First-principles data

DFT (r2SCAN) predicts that orthorhombic Rh2SrO4 (Pnma) has a ∂Eg/∂p of 10.2 meV/GPa, a calculated bandgap volume deformation potential αV of -1.94 eV, a calculated change in the smallest direct energy gap per unit volumetric strain of -1.97 eV and a bulk modulus of elasticity of 190 GPa. DFT (r2SCAN) gives Sc2MgPt4In (P4/mmm) a real permittivity ε′ at 633 nm of -9.2 and an imaginary part of the dielectric constant at a wavelength of 633 nm of 6.0. r2SCAN+rVV10 gives triclinic C6H14ClGdN10O7 (P-1) a single-crystal elastic constant C45 of 5.4 GPa, a single-crystal elastic constant C46 of -0.2 GPa and a single-crystal elastic constant C56 of -1.2 GPa. r2SCAN+U predicts that La4CoO8 (C2/c) has a K/G of 1.77, a vl of 5.43 km/s, a shear wave velocity of 3.08 km/s, a Debye-averaged speed of sound of 3.43 km/s, a θ_Debye of 424 K and a glass limit of κ_lat of 1.1 W/m·K. r2SCAN+rVV10 gives rhombohedral NpCe3Tl4S8 (R-3m) a calculated electronic band gap of 0.84 eV. r2SCAN+U shifted to the HSE06 gap gives tetragonal Cr2SrBa2O6 (I4/mmm) a calculated absorption threshold measured from the band-gap energy of 0.07 eV, a photon energy at which the direct absorption coefficient reaches 10 μm⁻¹ of 3.70 eV, an α_dir(589 nm) of 4.9 per μm and an ideal PCE at 0.5 μm absorber thickness (direct transitions only) of 20.6 %. r2SCAN+U predicts that rhombohedral CsPuS2O8 (R-3) has a formation energy from the elements of -2.26 eV per atom. DFT (r2SCAN) gives orthorhombic MnNb2B2 (Immm) a formation energy from the elements of -0.62 eV per atom.